DFT results

compound, space group, system, functional, remark, result
"SiOCH, modeled as methylated amorphous SiO2 with 2.8 Si-CH3 and 1.4 OH per nm²", -, "(1,3-cyclohexadiene)(p-cymene)ruthenium adsorbed, 1.45 nm² cell", r2SCAN+rVV10, one patch of a glass that a learned potential made; the slab may have a lower form, shortest distance from the molecule's Ru to the surface's H 2.81 Å; net Bader charge of the adsorbed molecule 0.04 e
electron-impact ion-pair formation from gas-phase SiHF giving SiF⁺ and H⁻, -, -, CCSD(T)//ωB97X-D3(BJ), not checked against measurements, thermochemical threshold energy at 0 K 9.80 eV
Si32P4O74 supercell representing PSG with Si/P = 8, -, "reaction Si-O + H2O → Si-OH + H-O of one molecule with one Si-O bond, at one 1.65 Å bond picked for a low product, with the attacked Si bonded to 4 O, and the leaving O to 1 P and 1 Si at an angle of 130° to the bond", r2SCAN+rVV10, the glass is a bond-switching model, zero-point correction to the energy of the molecule beside the bond before it reacts (relative to the free gas and the empty glass) 0.10 eV; zero-point correction to the reaction energy (from the free gas and the empty glass) 0.12 eV
amorphous Ga-Zn oxide (Ga:Zn = 2:1), -, "Zn atom (bonded to 4 O; 3.36 Å from the defect) at an O vacancy holding one H (charge +1; as H on metal; the missing O was bonded to 3 Ga; nearest metals Ga at 1.8 Å, Ga at 2.0 Å, Ga at 2.3 Å, Ga at 3.3 Å and Zn at 3.4 Å)", r²SCAN, "not checked against measurements; a learned potential made the glass; without the cell's charged background, about 0.2 eV higher per unit of positive charge; with the core hole its sign may differ", initial-state Zn 1s binding-energy shift (relative to its element's mean in the defect-free film) 0.13 eV; initial-state Zn 1s binding-energy shift (relative to the same atom without the defect) 0.05 eV
addition MoO2I2(g) + HCHO(g) → Mo(HCOO)(OH)I2(g), -, -, ωB97M-V//ωB97X-D3(BJ), not checked against measurements, reaction enthalpy at 298 K -74.3 kJ/mol; Gibbs energy of reaction at 100 °C and 1 bar -20.1 kJ/mol; Gibbs energy of reaction at 200 °C and 1 bar -5.2 kJ/mol; Gibbs energy of reaction at 300 °C and 1 bar 9.6 kJ/mol; Gibbs energy of reaction at 400 °C and 1 bar 24.2 kJ/mol
cubic BN, F-43m, "ISF lying in the (111) plane, with 2×10²⁰ free electrons per cm³", HSE06 on r2SCAN geometries, not checked against measurements, fault energy 218 mJ/m²
a free-standing (100) film of 9 cation layers cut from rock salt (Fm-3m) MgO, -, bare, one-shot HSE06 on r2SCAN+rVV10 orbitals and geometries, not checked against measurements; the k-mesh can miss a band edge, "electron affinity (from the bulk band edge, mean of both faces) -0.35 eV"
amorphous Si3N4 with 4.3 NH2 and 4.3 NH per nm², -, "1,3-diisopropylimidazol-2-ylidene adsorbed, 2.33 nm² cell", r2SCAN+rVV10, one patch of a glass that a learned potential made; the slab has a lower form, "change in the cell's dipole moment on adsorption (positive if its positive end points outward) 0.31 e Å; zero-point correction to the adsorption energy 0.03 eV; harmonic entropy of adsorption (250 °C, 1 bar) -182 J/(mol K)"